We ran r2SCAN on the (11-20) Zn3GaO3N surface (No. 156) and found that its surface formation energy is 1.38 J/m^2.